Calculated properties

[r²SCAN on HSE06 geometries] hexagonal gallium(III) nitride, Ag substitutional on Ga (Ag_Ga), charge +1, spin 3/2, about C3v symmetry, nucleus: Ga with 4 N at 1.94 to 1.95 Å, 5.52 Å from the atom with the most spin, mean of 3 alike: ⁶⁹Ga nuclear quadrupole coupling eQV_zz/h = 1.95 MHz, integrated spin magnetization in the atom's Voronoi volume = -0.001 electrons